DFT-PBEsol predicts that the Pd-In-Sn compound Pd6InSn7 (Cm, no. 8) has a volume of 20.7 Å³ per atom. PET-OMat-S (machine-learned potential) gives the Co-Cu compound Co3Cu (P-6m2, no. 187) a volume of 11.1 Å³ per atom. DFT-r2SCAN gives eta-Ti3N2 (R-3m) a volume of 11.1 Å³ per atom. N12 predicts that the zirconium tin silicide Zr3SnSi (Cmmm, no. 65) has a volume of 20.1 Å³ per atom. SevenNet-l3i5 (machine-learned potential) predicts that the strontium magnesium oxide SrMg2O3 (Immm, no. 71) has a volume of 12.6 Å³ per atom. rMS-RPBEl gives the Ti-Pd-Au compound Ti4PdAu (P4/mmm, no. 123) a volume of 16.6 Å³ per atom. PET-OMat-S (machine-learned potential) gives the vanadium molybdenum silicide V2MoSi (P42/mmc, no. 131) a volume of 13.6 Å³ per atom. r²SCAN+D3(BJ) gives Li2H6SO3 (Amm2) a volume of 8.7 Å³ per atom. DFT-r2SCAN predicts that Sr2LuNbO6 double perovskite has a volume of 13.8 Å³ per atom. DFT-HSE06 predicts that Ca2Sr6NiPd (Amm2) has a volume of 43.5 Å³ per atom. DFT-PBEsol predicts that N2 O1 Ti6 (P-31m, no. 162) has a volume of 12.0 Å³ per atom. DFT-PBEsol predicts that Ge2 Si1 Ta3 V3 (P-62m, no. 189) has a volume of 14.7 Å³ per atom. r²SCAN+rVV10 predicts that the lanthanum cobalt iridium germanide LaCoIrGe2 (I-4m2, no. 119) has a volume of 17.7 Å³ per atom. PET-MAD-S 1.6 (machine-learned potential) gives the tantalum molybdenum carbide Ta2Mo4C5 (P1, no. 1) a volume of 11.6 Å³ per atom. DFT-r2SCAN gives TiVFeCo (F-43m) a volume of 12.6 Å³ per atom. optB88-vdW gives lanthanum yttrium oxide (LaYO3) (P-6m2, no. 187) a volume of 20.7 Å³ per atom.